Computed values

Calculations on Ca2Nb2SnGe in Cmcm (-0.5% uniaxial strain along [010]) with SevenNet-l3i5 (machine-learned potential) yield a V/N of 23.5 Å3/atom.
Calculations on Hg5ZnS4Te2 in P3m1, no. 156 (in the Cd5ZnS4Te2 lattice) with PET-MAD-S 1.6+D3(BJ) (machine-learned potential) yield an elastic stiffness c44 of 9.94 GPa, a ν_VRH of 0.398, a vL (polycrystal) of 3.157 km/s, an aggregate shear-wave velocity VS of 1.299 km/s and a Debye temperature ΘD from the average sound velocity of 146.2 K.
With PET-OMAD-S (machine-learned potential), we obtain for ordered VSi0.5Ge0.5 in Pmmm, no. 47 a lowest zone-centre optic mode frequency (negative when imaginary) of -79.77 cm-1.
With AM05, we obtain for Ti3Ni4Ge2Si2 in Immm, no. 71 (+2% (001) biaxial strain) an average DOS within approximately ±0.4 eV of the Fermi level of 0.571 states/eV per atom.
Calculations on C11H17NO3 in P1, no. 1 (external pressure of 4 GPa) with HSE06+D3(BJ) (remark: doubtful: the cell isn't fully relaxed) yield a calculated minimum direct energy gap of 5.802 eV.
Calculations on YMn2C2 in I4/mmm (spins alternating (110) planes) with r2SCAN yield an average DOS within approximately ±0.4 eV of the Fermi level of 0.787 states/eV per atom, a maximum spin magnetic moment on a single atom of 0.848 Bohr magnetons and an energy relative to the FM-initialized state of 207.6 meV per Mn atom.
With B1WC, we obtain for La4SiGeBr4 in P2/m, no. 10 a calculated bandgap energy of 0.97 eV.
With AM05, we obtain for HfGaB4 in Immm a formation energy from the elements of -0.30 eV per atom.
Calculations on CoAl2Ge2 in C2/m with MACE-MPA-0 (machine-learned potential) yield a V/N of 15.6 Å3/atom.
With HSE06, we obtain for NpIr2Si2 in P4/nmm, no. 129 (remark: not the ground state) a V/N of 16.7 Å3/atom.
With HSE06, we obtain for HfSb in P2_13, no. 198 a calculated bandgap energy of 0.00 eV.
With MACE-MPA-0 (machine-learned potential), we obtain for τ-MnAl in P4/mmm, no. 123 (remark: doubtful: it relaxed to a cell whose proportions differ from the given one's by over 8%) a bulk elastic modulus of 146 GPa.
Calculations on HfZr2S2Te4 in Cm, no. 8 (+2.4% (001) biaxial strain) with optB88-vdW (remark: doubtful: the gap is so narrow that the bands may be crossed or inverted) yield a calculated bandgap energy of 0.02 eV.
With r2SCANh, we obtain for SrRu2S6 in P-31m, no. 162 an optical transition energy (median) of 3.312 eV.
With HSE06, we obtain for Sn3Te4 in R-3m, no. 166 (+1.5% (0001) biaxial strain) a calculated bandgap energy of 0.00 eV.
With AM05, we obtain for Ru2FeNiAl4 in P4mm, no. 99 (remark: doubtful: it includes the strain energy of another functional's geometry) a formation energy from the elements of -0.56 eV per atom.
With PBEsol, we obtain for WSiC2 in R3m, no. 160 an average DOS within approximately ±0.2 eV of the Fermi level of 0.411 states/eV per atom and a Fermi velocity averaged over the Fermi surface of 3.433 10⁵ m/s.
With HLE17, we obtain for ordered CdSe0.75Te0.25 in P4/mmm, no. 123 an average DOS within approximately ±0.2 eV of the Fermi level of 0.080 states/eV per atom.
With r2SCAN, we obtain for Mn2FeCo in Amm2, no. 38 (-0.5% (001) biaxial strain) a maximum first-shell bond length around cobalt of 2.515 Å and an ε⊥ (normal to the (001) plane) of 0.379 %.
With MVS, we obtain for Ta2VWN4 in P3m1 (-2.4% biaxial strain in the (0001) plane) an average DOS within approximately ±0.2 eV of the Fermi level of 0.220 states/eV per atom.
With revTPSS, we obtain for CePtPO in P4/nmm, no. 129 an average DOS within approximately ±0.2 eV of the Fermi level of 1.294 states/eV per atom.
Calculations on Ta4Se3S5 in Cm (Cm order with 58% unlike pairs) with HSE06+D3(BJ) yield an average DOS within approximately ±0.4 eV of the Fermi level of 0.364 states/eV per atom.
With PBEsol, we obtain for CsScTe2 in Ama2, no. 40 (remark: without LO-TO splitting) a highest Γ-point phonon frequency of 315 cm-1.
With PBEsol, we obtain for SrZn2O3 in Immm, no. 71 a V/N of 12.2 Å3/atom.